YGaSc4N6 (P2/m) (1 + 1 superlattice) was studied in DFT-LDA, where its mean atomic volume equals 11.1 Å3/atom.
Within GGA-PBE, Zn2STe (P-4m2) (remark: doubtful: it includes the strain energy of another functional's geometry) is found to have a formation enthalpy of -0.64 eV per atom.
HfSSe (C2/m) was studied in r²SCAN+D3(BJ), where its mean atomic volume equals 23.8 Å3/atom.
Within GGA-PBE, H2CaCdO2Cl2 (P3m1) (1 + 1 superlattice) is found to have a Debye temperature ΘD from the average sound velocity of 254.9 K.
A 2D form of ZnIn2S4 (two layers, parallel, S over S) was studied in PBE+D3(BJ) (remark: doubtful), where its work function φ equals 6.76 eV.
NbWAl10 (P312) (1 + 1 superlattice) was studied in LAK (remark: doubtful), where its N(E) within ~0.4 eV of EF equals 0.270 states/eV per atom.
Within PBE+D3(BJ), MoSeTe (P-6m2) (remark: doubtful) is found to have a static k value of 18.1.
Within GGA-PBEsol, Ru2ZnSn (P4/mmm) is found to have a N(E) within ~0.4 eV of EF of 0.994 states/eV per atom.